DFT results

interstitial H in amorphous In-Sn oxide (In:Sn = 9:1), mean over samples, Fermi level at the conduction band minimum, against ½H2
functional: r²SCAN
remark: a learned potential made the glass; not checked against measurements
formation energy of the energetically most favourable site, charge +1: -1.71 eV
E_form at the most stable site (q = -1, hydride only for q = -1): 1.44 eV

H_i defect in amorphous In-W oxide, cation ratio In:W = 14:1, sample #3 (156 atoms), Fermi level at the CBM, relative to ½H2
functional: HISS
remark: a learned potential made the glass; not checked against measurements
formation energy of the energetically most favourable site, charge +1: -1.28 eV
E_form at the most stable site (q = -1, hydride only for q = -1): 0.48 eV
E_form at the most stable site (OH beside 2 trapped e⁻, q = -1): 0.25 eV

H_i defect in amorphous In-Si oxide, cation ratio In:Si = 14:1, sample #6 (152 atoms), Fermi level at the CBM, relative to ½H2
functional: HISS
remark: a learned potential made the glass; not checked against measurements; the trap may ionise in a larger cell; includes a lasting rearrangement of the glass
E_form at the most stable site (OH beside 2 trapped e⁻, q = -1): 0.38 eV

H interstitial in 3:1:2 (In:Hf:Zn) amorphous In-Hf-Zn oxide, averaged across samples, E_F at the CBM, relative to half the H2 energy
functional: DD-PBE0
remark: a learned potential made the glass; not checked against measurements
formation energy of the energetically most favourable site, charge +1: -0.56 eV
E_form at the most stable site (q = -1, hydride only for q = -1): 0.06 eV